Computed values

[r²SCAN] Ir2ZrAl (I4/mmm): imaginary part of the dielectric constant due to interband transitions at 0.5 eV = 0.68, imaginary part of the dielectric constant due to interband transitions at 0.75 eV = 4.1, imaginary part of the dielectric constant due to interband transitions at 1 eV = 6.7, imaginary part of the dielectric constant due to interband transitions at 1.25 eV = 8.8, imaginary part of the dielectric constant due to interband transitions at 1.5 eV = 10, imaginary part of the dielectric constant due to interband transitions at 2 eV = 15
[r²SCAN] Ni6InAl (P4/mmm): imaginary part of the dielectric constant due to interband transitions at 0.5 eV = 36, imaginary part of the dielectric constant due to interband transitions at 0.75 eV = 60, imaginary part of the dielectric constant due to interband transitions at 1 eV = 57, imaginary part of the dielectric constant due to interband transitions at 1.25 eV = 51, imaginary part of the dielectric constant due to interband transitions at 1.5 eV = 39, imaginary part of the dielectric constant due to interband transitions at 2 eV = 22
[r²SCAN] orthorhombic PdAg2Zn3 (Cmmm, No. 65): imaginary part of the dielectric constant due to interband transitions at 3 eV = 6.3, imaginary part of the dielectric constant due to interband transitions at 5 eV = 4.6
[r²SCAN] orthorhombic Zr6NbZn (Fmmm, No. 69): imaginary part of the dielectric constant due to interband transitions at 0.5 eV = 119, imaginary part of the dielectric constant due to interband transitions at 0.75 eV = 74, imaginary part of the dielectric constant due to interband transitions at 1 eV = 56, imaginary part of the dielectric constant due to interband transitions at 1.25 eV = 39, imaginary part of the dielectric constant due to interband transitions at 1.5 eV = 31, imaginary part of the dielectric constant due to interband transitions at 2 eV = 22
[r2SCAN+rVV10] orthorhombic Sr4AuN2 (Cmcm, No. 63): imaginary part of the dielectric constant due to interband transitions at 3 eV = 4.7, imaginary part of the dielectric constant due to interband transitions at 5 eV = 4.4
[r²SCAN] tetragonal Ca2IrAuN (P4/mmm, No. 123): imaginary part of the dielectric constant due to interband transitions at 3 eV = 8.6, imaginary part of the dielectric constant due to interband transitions at 5 eV = 3.9
[r²SCAN] orthorhombic CaLa2Ag (Immm, No. 71): imaginary part of the dielectric constant due to interband transitions at 3 eV = 7.1, imaginary part of the dielectric constant due to interband transitions at 5 eV = 3.4
[r²SCAN] tetragonal ZrFeRh4Zn2 (P4/mmm, No. 123): imaginary part of the dielectric constant due to interband transitions at 0.5 eV = 25, imaginary part of the dielectric constant due to interband transitions at 0.75 eV = 36, imaginary part of the dielectric constant due to interband transitions at 1 eV = 34, imaginary part of the dielectric constant due to interband transitions at 1.25 eV = 33, imaginary part of the dielectric constant due to interband transitions at 1.5 eV = 32, imaginary part of the dielectric constant due to interband transitions at 2 eV = 25
[r²SCAN] Pd8SbTe2 (C2/m): imaginary part of the dielectric constant due to interband transitions at 0.5 eV = 45, imaginary part of the dielectric constant due to interband transitions at 0.75 eV = 35, imaginary part of the dielectric constant due to interband transitions at 1 eV = 29, imaginary part of the dielectric constant due to interband transitions at 1.25 eV = 25, imaginary part of the dielectric constant due to interband transitions at 1.5 eV = 24, imaginary part of the dielectric constant due to interband transitions at 2 eV = 16
[r²SCAN] orthorhombic Sc2Ag (Cmcm, No. 63): imaginary part of the dielectric constant due to interband transitions at 0.5 eV = 54, imaginary part of the dielectric constant due to interband transitions at 0.75 eV = 42, imaginary part of the dielectric constant due to interband transitions at 1 eV = 29, imaginary part of the dielectric constant due to interband transitions at 1.25 eV = 19, imaginary part of the dielectric constant due to interband transitions at 1.5 eV = 17, imaginary part of the dielectric constant due to interband transitions at 2 eV = 14
[r²SCAN] La2PdPt4Si3 (P-4m2): imaginary part of the dielectric constant due to interband transitions at 3 eV = 10, imaginary part of the dielectric constant due to interband transitions at 5 eV = 8.6
[r²SCAN] Sc3HfAl8 (P3m1): imaginary part of the dielectric constant due to interband transitions at 3 eV = 18, imaginary part of the dielectric constant due to interband transitions at 5 eV = 9.3
[r²SCAN] WPt4Cu (C2/m): imaginary part of the dielectric constant due to interband transitions at 0.5 eV = 90, imaginary part of the dielectric constant due to interband transitions at 0.75 eV = 61, imaginary part of the dielectric constant due to interband transitions at 1 eV = 54, imaginary part of the dielectric constant due to interband transitions at 1.25 eV = 42, imaginary part of the dielectric constant due to interband transitions at 1.5 eV = 35, imaginary part of the dielectric constant due to interband transitions at 2 eV = 25
[r²SCAN] Y2AgAl (P4/mmm): imaginary part of the dielectric constant due to interband transitions at 3 eV = 12, imaginary part of the dielectric constant due to interband transitions at 5 eV = 4.7
[r²SCAN] tetragonal BaMg2Sn2 (I4/mmm, No. 139): imaginary part of the dielectric constant due to interband transitions at 3 eV = 15, imaginary part of the dielectric constant due to interband transitions at 5 eV = 5.5
[r²SCAN] tetragonal Pd12AuSn3 (P4/mmm, No. 123): imaginary part of the dielectric constant due to interband transitions at 0.5 eV = 97, imaginary part of the dielectric constant due to interband transitions at 0.75 eV = 65, imaginary part of the dielectric constant due to interband transitions at 1 eV = 41, imaginary part of the dielectric constant due to interband transitions at 1.25 eV = 45, imaginary part of the dielectric constant due to interband transitions at 1.5 eV = 37, imaginary part of the dielectric constant due to interband transitions at 2 eV = 23